Calculated properties

Compound & Space group & System & Functional & Remark & Result \\
\hline
Ca$_2$SnZrO$_6$ & Fm-3m & - & GGA-PBE & - & calculated lowest direct band-gap energy E$_{dir}$ 3.861 eV \\
BiSb$_3$Se$_4$Te$_2$ & R3m & - & PET-OMAD-S+D3(BJ) (machine-learned potential) & - & G$_{Hill}$ 20.89 GPa; Young's modulus (Voigt–Reuss–Hill average) 54.80 GPa; second-order elastic constant C$_{11}$ 77.05 GPa; second-order elastic constant C$_{12}$ 28.11 GPa; second-order elastic constant C$_{13}$ 40.79 GPa; second-order elastic constant C$_{33}$ 63.02 GPa \\
ScAl$_5$N$_6$ & R32 & - & GGA-PBE & - & static relative permittivity 39.5 \\
NbSi$_2$C$_3$ & P3m1 & - & GGA-PBEsol & - & atomic volume 11.6 A^3/atom \\
SrCaTi2O6 & I-42m & - & r2SCAN+D3(BJ) & doubtful & average electron effective mass 0.83 m_0 \\
CPb3 & P-4m2 & - & GGA-PBE & - & density of electronic states g(E) within roughly 0.2 eV on either side of the Fermi level 0.512 states/eV per atom; avg. Fermi velocity v$_F$ 6.609 10⁵ m/s \\
CuAu-ordered AlGaN$_2$ & - & - & r2SCAN+D3(BJ) & - & minimum optical phonon frequency ω$_{min}$ at the Γ point (imaginary modes negative) 264.2 cm⁻¹ \\
NiAg & P63/mmc & - & EAM (force field) & - & second-order elastic constant C$_{44}$ 28.47 GPa; isotropic Poisson ratio (VRH) 0.374; aggregate compressional wave velocity V$_P$ 4.174 km s⁻¹; polycrystalline shear wave velocity 1.875 km s⁻¹; θ$_D$ from the mean sound velocity 258.0 K \\
HfVTi2O8 & Cmm2 & +0.5% biaxial strain in the (100) plane & optB86b-vdW & - & calculated band gap 0.00 eV \\
Ga$_3$AlSb$_2$As$_2$ & P-4m2 & - & SevenNet-l3i5 (machine-learned potential) & - & atomic volume 26.8 A^3/atom \\
RuTiCN & P6$_3$mc & external pressure of 6 GPa & GGA-PBEsol & - & atomic volume 9.8 A^3/atom \\
InGa$_2$N$_3$ & I-4m2 & - & GGA-PBEsol & - & unit cell dimension a 3.282 angstrom; lattice constant c 14.07 angstrom; D$_{calc}$ 6.488 g/cm³; mean nearest-neighbor separation 1.990 angstrom; shortest N nearest-neighbour distance 1.960 angstrom; longest N bond length in the first coordination shell 2.133 angstrom \\